Computed values

| Crystal | Symmetry | System | Functional | Remark | Result |
|---|---|---|---|---|---|
| amorphous In-Zn oxide (In:Zn = 1:3) | - | Zn atom (bonded to 4 O at 1.95 to 1.97 Å), defect-free, quenched sample 6 | r²SCAN | such values missed their lab check; a learned potential made the glass | C_Q (e²qQ/h) of ⁶⁷Zn 10.4 MHz; EFG tensor asymmetry 0.83 |
| Hf(NH2)F3 adsorbed on Hf/N-terminated HfN(100) | - | - | optB88-vdW//rev-vdW-DF2 | the same calculation in rev-vdW-DF2 missed its lab check | formation energy referenced to solid Hf and gas-phase HF, NH3 and H2 -9.37 eV |
| reaction Ru(acac)3* → Ru(CH3C(O)CHC(CH2)O)(acac)2* + H* on Ru(10-15) precovered with 5.9 O per nm² | - | 1.69 nm² cell, acac: acetylacetonate | harmonic transition-state theory on rev-vdW-DF2 | this method missed its lab check on clean surfaces' barriers; the layer rearranges into a higher form than its reference, and a lower one may exist; the search may have missed a lower arrangement of the layer; may be too fast, as any rise to the separated fragments isn't counted | log10 k_f(200 °C) in s⁻¹ 9.3; log10 k_f(300 °C) in s⁻¹ 9.7; log10 k_f(400 °C) in s⁻¹ 10.0; log10 of the reactive sticking coefficient at 300 °C, neglecting site blocking by the layer 0.0 |
| wurtzite AlN | P63mc | Ga on Al's site next to Hf on Al's site, in its lowest form at each charge | HSE06 | a charge isn't stable at this strain; not checked against measurements | CTL (+1/0) referenced to the valence band edge, +2% in-plane biaxial strain on (001) 4.740 eV |
| amorphous ternary oxide containing indium and zinc in a mole ratio of 1 to 2 | - | O atom (neighbours Zn at 1.99 Å (which has 4 O), In at 2.14 Å (6 O), In at 2.17 Å (6 O), In at 2.17 Å (5 O)), quenched sample no. 1, free of defects, convolved with a 1 eV broadening function, energies calibrated on the observed peak of ZnO | r²SCAN with half a core hole | not checked against measurements; a learned potential made the glass | σ_peak (O K-edge absorption, 1st of 2 peaks) 1.13 Mb; O K-edge XAS peak cross-section (peak 2 of 2) 0.81 Mb |
| clean Mo(110) | - | band of the bend of CH bonded to two C and Ru (mixed with the bend of CH bonded to two C and two Mo; the 6th highest in wavenumber of 6 such; 4 modes per cell) at the reacting site after the step RuCp2 → Ru(C5H5)* + C5H5*, lateral cell size 1.1 nm² | rev-vdW-DF2 | such values missed their lab check in r2SCAN+rVV10; the product may have lower forms | intensity-weighted mean harmonic frequency 761 1/cm |
| GaF3(01-12) at its fivefold site | - | reaction Ga(CF3COO)* + 2 F* → Ga vacancy + GaF2(CF3COO)(g) at a top Ga atom (originally bonded to 5 F), 2.01 nm² cell | rev-vdW-DF2//r²SCAN+rVV10 | not checked against measurements | desorption energy (E_des) of the etch product 4.34 eV |
| ζ-Nb2O5 | - | K on the Nb site | DD-RSH-CAM | - | zero-phonon line (ZPL) for hole capture at q = -2 2.60 eV; E_rel (h⁺ capture at q = -2) 1.49 eV; mean phonon energy of the q → q + 1 hole-capture transition with q = -2 80 meV; Huang–Rhys factor (lower bound) for hole capture in the -2 charge state 18.5; classical activation barrier to radiationless hole capture at a centre of charge -2 0.21 eV; emission maximum assuming radiative hole capture by a center of charge -2 1.11 eV |